DFT results

trigonal ordered W0.75Mo0.25N in P3m1, trigonal by rSCAN → density of states within about 0.2 eV of the Fermi level 0.632 states/eV per atom
rhombohedral IrFe2OsTa4 in R-3m, rhombohedral, -1.2% strain applied along the [0001] axis by PW91 → density of states within about 0.2 eV of the Fermi level 0.810 states/eV per atom, spin polarisation near the Fermi level 25.29 %, largest spin moment on one atom 1.834 μB
cubic Au2HfLi in Fm-3m, cubic, at 2 GPa by DFT (PBEsol) → density of states within about 0.2 eV of the Fermi level 0.541 states/eV per atom, mean Fermi velocity 6.398 10⁵ m/s
WMo in Cmmm, -3% biaxial strain in the (100) plane by DFT (PBE) → density of states within about 0.2 eV of the Fermi level 0.542 states/eV per atom, energy relative to the unstrained cell 52.41 meV/atom, mean in-plane stress, positive in tension -17.69 GPa
orthorhombic CoRu3 in Pmm2, orthorhombic, cell parameters taken from Ru3Ir by DFT (PBEsol) → density of states within about 0.2 eV of the Fermi level 1.096 states/eV per atom, spin polarisation near the Fermi level 0.10 %, largest spin moment on one atom 0.734 μB
orthorhombic Mo2WTa3 in Amm2, orthorhombic, -0.75% strain applied along the [010] axis by r2SCAN meta-GGA → density of states within about 0.2 eV of the Fermi level 0.689 states/eV per atom, energy relative to the unstrained cell 0.803 meV/atom, uniaxial stress, positive in tension -1.780 GPa
MnP-type iron monoarsenide in Pnma, orthorhombic, +1.2% biaxial strain parallel to (010) by r2SCAN meta-GGA (remark: doubtful) → density of states within about 0.2 eV of the Fermi level 0.081 states/eV per atom
tetragonal MnHfSr2O6 in P4/mmm, tetragonal, initialized in the P4/mmm phase by DFT-LDA (remark: not the ground state; doubtful) → density of states within about 0.2 eV of the Fermi level 0.187 states/eV per atom, spin polarisation near the Fermi level 98.84 %
Pt2Bi in P4/nmm, +1% biaxial strain in the (100) plane by DFT (PBEsol) → density of states within about 0.2 eV of the Fermi level 0.517 states/eV per atom
monoclinic Cd3SeTe2 in C2, monoclinic by DFT (PBEsol) → density of states within about 0.2 eV of the Fermi level 0.020 states/eV per atom
orthorhombic Ti3Hf2SiCN3 in Imm2, orthorhombic, at 6 GPa by DFT (PBE) → density of states within about 0.2 eV of the Fermi level 0.403 states/eV per atom
CuGaO2 in Cmc21, -0.75% biaxial strain in the (001) plane by rev-vdW-DF2 → density of states within about 0.2 eV of the Fermi level 0.390 states/eV per atom, energy relative to the unstrained cell 0.646 meV/atom, mean in-plane stress, positive in tension -0.973 GPa
tetragonal CuMn3As2 in P4mm, tetragonal by DFT-LDA → density of states within about 0.2 eV of the Fermi level 0.675 states/eV per atom, spin polarisation near the Fermi level -28.84 %, largest spin moment on one atom 3.392 μB
body-centered cubic nickel by DFT (PBEsol) → density of states within about 0.2 eV of the Fermi level 1.690 states/eV per atom, mean Fermi velocity 2.669 10⁵ m/s, spin polarisation near the Fermi level -56.12 %, largest spin moment on one atom 0.508 μB; vs measured: Ni (fcc, Fm-3m): ordered moment = 0.6 μB (for Ni, 0 K, neutron diffraction)
trigonal Pt3NiCo2 in P-3m1, trigonal by DFT (PBE) → density of states within about 0.2 eV of the Fermi level 1.529 states/eV per atom, spin polarisation near the Fermi level -73.84 %, largest spin moment on one atom 1.988 μB
trigonal Nb2TaN3 in P-3m1, trigonal by DFT-LDA → density of states within about 0.2 eV of the Fermi level 0.430 states/eV per atom
monoclinic SnNbS2Se2 in Cm, monoclinic, strained +3.6% in shear between [010] and [100] by PBE+D3(BJ) → density of states within about 0.2 eV of the Fermi level 0.357 states/eV per atom, energy relative to the unstrained cell 1.477 meV/atom, shear stress 0.805 GPa
hexagonal technetium mononitride in P63/mmc, hexagonal by WC → density of states within about 0.2 eV of the Fermi level 0.640 states/eV per atom, mean Fermi velocity 5.477 10⁵ m/s
cubic gold dialuminide in Fm-3m, cubic, cell parameters taken from AuGa2 by MS2 → density of states within about 0.2 eV of the Fermi level 0.302 states/eV per atom, mean Fermi velocity 11.17 10⁵ m/s
tetragonal GeCuPF in P4/mmm, tetragonal by r2SCAN meta-GGA → density of states within about 0.2 eV of the Fermi level 0.143 states/eV per atom
ZrTiN2 in P4/mmm, +1% uniaxial strain along [001], other dimensions held by r2SCAN meta-GGA → density of states within about 0.2 eV of the Fermi level 0.420 states/eV per atom
trigonal WTaSSe3 in P3m1, trigonal by revPBE → density of states within about 0.2 eV of the Fermi level 0.441 states/eV per atom
trigonal ReWS3Te in P3m1, trigonal by DFT-LDA → density of states within about 0.2 eV of the Fermi level 0.457 states/eV per atom
tetragonal ordered Zr0.5Ti0.5Se2 in I-4m2, tetragonal, +4.5% biaxial strain parallel to (001) by DFT-LDA (remark: doubtful) → density of states within about 0.2 eV of the Fermi level 0.220 states/eV per atom